Computed values

Q: What does DFT (r2SCAN) give for tetragonal Al2AuPd (space group P4/mmm)?
A: The reflectance (450 nm) is 63 %, the reflectance (550 nm) is 62 %, the reflectance (633 nm) is 61 % and the reflectance (650 nm) is 61 %.